Mn2Pt3Au3 in No. 47
functional: SOGGA11
average volume per atom: 15.9 Å³ per atom